{"formula": "Li₄CaBi₂", "sg": "R-3m", "xc": "GGA-PBEsol", "hole effective mass (harmonic mean over directions) [mₑ]": 0.168, "VRH shear modulus G [GPa]": 25.01, "modulus of elasticity (Hill average) [GPa]": 58.70, "C11 [GPa]": 73.89, "C12 [GPa]": 11.83}
{"formula": "ordered Ta₀.₇₅Nb₀.₂₅Ru", "sg": "Imm2", "xc": "DFT-LDA", "remark": "doubtful: it includes the strain energy of another functional's geometry", "formation enthalpy [eV/atom]": -0.26}